Calculated properties

DFT-r2SCAN predicts that Al on Hf's site next to interstitial H in monoclinic HfO2 [P21/c] (net spin 1 μB at charge +1 and 0 μB at charge 0) (remark: the same atoms are lower as another defect; one charge would lose its carrier to a band; the host also self-traps holes; from an extrapolated curve; such barriers missed their lab check, and real ones can be far lower) has a classical barrier for hole capture at charge state 0 (configuration-coordinate diagram) of 0.23 eV and a hole capture barrier from Marcus theory (initial charge state 0) of 0.25 eV.

DFT-HSE06 predicts that a beryllium substitutional on silicon in 4H-SiC (hexagonal Si site, spin moment 2 μB in charge state 0 and 1 μB in charge state -1) (remark: the spin is unsure; the carrier changes its orbital on the way; from an extrapolated curve; such barriers missed their lab check, and real ones can be far lower) has a classical barrier for hole capture at charge state -1 (configuration-coordinate diagram) of 0.00 eV and a hole capture barrier from Marcus theory (initial charge state -1) of 0.00 eV.

HISS predicts that Y on Si's site in β-Si3N4 [P63/m] (net spin 1 μB at charge -2 and 0 μB at charge -3, in a metastable form at charge -2) (remark: one charge is never the lowest (negative U); such barriers missed their lab check, and real ones can be far lower) has a classical electron capture barrier at charge -2 from the configuration coordinate diagram of 0.17 eV, a Marcus barrier height for electron trapping at the defect with charge -2 of 0.11 eV and a hole capture barrier from Marcus theory (initial charge state -3) of 1.66 eV.

DFT-r2SCAN predicts that an oxygen-site vacancy in quartz (SiO₂) [#154] (net magnetization 0 μB (q = +2), 1 μB (q = +1)) (remark: one charge is never the lowest (negative U); the carrier changes its orbital on the way; one vibration describes it poorly; such barriers missed their lab check, and real ones can be far lower) has a classical barrier for hole capture at charge state +1 (configuration-coordinate diagram) of 0.00 eV and a hole capture barrier from Marcus theory (initial charge state +1) of 0.00 eV.

DD-r²SCAN predicts that a ruthenium interstitial defect in wurtzite GaN [#186] (N↑ − N↓ equivalent to 1 μB at q = +1 and 0 μB at q = 0, higher-lying local minimum at q = 0) (remark: one charge is never the lowest (negative U); the carrier changes its orbital on the way; from an extrapolated curve; such barriers missed their lab check, and real ones can be far lower) has a classical electron capture barrier at charge +1 from the configuration coordinate diagram of 0.30 eV, a Marcus barrier height for electron trapping at the defect with charge +1 of 0.25 eV, a classical barrier for hole capture at charge state 0 (configuration-coordinate diagram) of 1.79 eV and a hole capture barrier from Marcus theory (initial charge state 0) of 0.95 eV.

DFT-r2SCAN gives Sb on Si's site next to interstitial N in diamond cubic Si [Fd-3m] (net spin 1 μB at charge +1 and 0 μB at charge 0) (remark: the carrier changes its orbital on the way; from an extrapolated curve; such barriers missed their lab check, and real ones can be far lower) a classical barrier for hole capture at charge state 0 (configuration-coordinate diagram) of 0.03 eV.

DD-r²SCAN predicts that a calcium substitutional on aluminum in alpha-Al₂O₃ [#167] (net magnetization 2 μB (q = +1), 1 μB (q = 0)) (remark: from an extrapolated curve; such barriers missed their lab check, and real ones can be far lower) has a classical barrier for hole capture at charge state 0 (configuration-coordinate diagram) of 0.01 eV.